Simulation summary

With r2SCAN with spin–orbit coupling, we obtain for rhombohedral alite (Ca<sub>3</sub>SiO<sub>5</sub>) a valence-band spin-splitting energy of 0.00 meV and a CB spin splitting of 0.00 meV.

Calculations on AcAlMoO<sub>6</sub> (P312) with r2SCAN with spin–orbit coupling yield a valence-band spin-splitting energy of 87 meV, a spin-splitting parameter α of the valence band of 0.43 eV Å and a CB spin splitting of 0.00 meV.

Calculations on LaMg<sub>3</sub>P<sub>3</sub> (R-3) with r2SCAN with spin–orbit coupling yield a valence-band spin-splitting energy of 0.00 meV, a spin-splitting parameter α of the valence band of 0.00 eV Å, a CB spin splitting of 0.00 meV and a spin-splitting parameter α of the conduction band of 0.00 eV Å.

Calculations on C<sub>11</sub>H<sub>9</sub>N<sub>3</sub>O<sub>2</sub> (P2<sub>1</sub>) with r2SCAN with spin–orbit coupling yield a valence-band spin-splitting energy of 0.00 meV and a CB spin splitting of 0.00 meV.

Calculations on CaCO<sub>3</sub> (P2<sub>1</sub>) with r2SCAN with spin–orbit coupling yield a valence-band spin-splitting energy of 0.00 meV and a CB spin splitting of 1 meV.

With r2SCAN with spin–orbit coupling, we obtain for Rb<sub>3</sub>AsO<sub>4</sub> (Pnma) a valence-band spin-splitting energy of 0.00 meV, a spin-splitting parameter α of the valence band of 0.00 eV Å, a CB spin splitting of 0.00 meV and a spin-splitting parameter α of the conduction band of 0.00 eV Å.

With r2SCAN with spin–orbit coupling, we obtain for Rb(H2SeO3)(HSeO3) (P212121) a valence-band spin-splitting energy of 0.00 meV, a CB spin splitting of 7 meV and a spin-splitting parameter α of the conduction band of 0.06 eV Å.

Calculations on C<sub>13</sub>H<sub>12</sub>ClN<sub>3</sub>O<sub>3</sub> (Cc) with r2SCAN with spin–orbit coupling yield a valence-band spin-splitting energy of 0.00 meV and a CB spin splitting of 0.00 meV.

With r2SCAN with spin–orbit coupling, we obtain for Al2WO6 (P-31m) a valence-band spin-splitting energy of 0.00 meV, a spin-splitting parameter α of the valence band of 0.00 eV Å, a CB spin splitting of 0.00 meV and a spin-splitting parameter α of the conduction band of 0.00 eV Å.

Calculations on SrUO<sub>2</sub>(SeO<sub>3</sub>)<sub>2</sub> (P-1) with r2SCAN with spin–orbit coupling yield a valence-band spin-splitting energy of 0.00 meV, a spin-splitting parameter α of the valence band of 0.00 eV Å, a CB spin splitting of 0.00 meV and a spin-splitting parameter α of the conduction band of 0.00 eV Å.

Calculations on Rb<sub>2</sub>Se<sub>2</sub>O<sub>7</sub> (C2/c) with r2SCAN with spin–orbit coupling yield a valence-band spin-splitting energy of 0.00 meV, a spin-splitting parameter α of the valence band of 0.00 eV Å, a CB spin splitting of 0.00 meV and a spin-splitting parameter α of the conduction band of 0.00 eV Å.

With r2SCAN with spin–orbit coupling, we obtain for triclinic C2H8AgN2O4Re (P-1, triclinic) a valence-band spin-splitting energy of 0.00 meV, a spin-splitting parameter α of the valence band of 0.00 eV Å, a CB spin splitting of 0.00 meV and a spin-splitting parameter α of the conduction band of 0.00 eV Å.

With r2SCAN with spin–orbit coupling, we obtain for MoTe<sub>2</sub> (P6<sub>3</sub>mc) a valence-band spin-splitting energy of 0.00 meV and a CB spin splitting of 4 meV.

With r2SCAN with spin–orbit coupling, we obtain for C<sub>18</sub>H<sub>24</sub>N<sub>4</sub>O<sub>8</sub>S<sub>2</sub> (P-1) a valence-band spin-splitting energy of 0.00 meV, a spin-splitting parameter α of the valence band of 0.00 eV Å, a CB spin splitting of 0.00 meV and a spin-splitting parameter α of the conduction band of 0.00 eV Å.

Calculations on Na<sub>6</sub>Sr<sub>3</sub>P<sub>4</sub>S<sub>16</sub> (R3m) with r2SCAN with spin–orbit coupling yield a valence-band spin-splitting energy of 0.00 meV and a CB spin splitting of 0.00 meV.

Calculations on Fr2TlScF6 (Fm-3m) with r2SCAN with spin–orbit coupling yield a valence-band spin-splitting energy of 0.00 meV, a spin-splitting parameter α of the valence band of 0.00 eV Å, a CB spin splitting of 0.00 meV and a spin-splitting parameter α of the conduction band of 0.00 eV Å.